Simulation summary

With ωB97X-D3(BJ), we obtain for the gas-phase oxidative addition WCp2 + HBr → WHCp2Br a product Br-H distance for the bond that was broken of 2.84 Å, a Mayer bond order (MBO) of the cleaved Br–H bond in the product of 0.00, a distance between the newly bonded W and Br atoms in the product of 2.60 Å, a MBO of the newly formed W–Br bond in the product of 0.78, a distance between the newly bonded W and H atoms in the product of 1.69 Å and a MBO of the newly formed W–H bond in the product of 0.88.